First-principles data

Q: What does DFT-PBEsol give for a (001) slab of pyrite cobalt disulphide (5.4 Å slab)?
A: The average nearest-neighbour interatomic distance is 2.171 angstrom, the film thickness measured between the outermost atomic centers is 3.974 angstrom and the minimum interatomic distance is 2.158 angstrom.

Q: What does MACE-MPA-0 (machine-learned potential) give for a neutral Ni-site vacancy (VNi) (next to 6 Fe and 6 Ni) in rhombohedral Fe₃PtNi₄ [R3̄m] (32 atoms per supercell, pure elements as reference)?
A: The formation energy is 1.7 eV.

Q: What does DFT-r2SCAN give for a Pb-on-Al substitution (PbAl) in tetragonal Ba₂Al [I4/mmm] (site fraction 1/9)?
A: The lattice parameter a is 4.273 angstrom, the lattice parameter c is 15.15 angstrom, the average distance from the dopant site to its 8 nearest neighbors is 3.596 angstrom and the volumetric strain based on volume per atom is 1.313 %.

Task: estimate the r2SCAN+D3(BJ) result for cubic LiScPdSn [F4̄3m] (remark: doubtful).
Answer: effective mass of electrons 1.05 m_e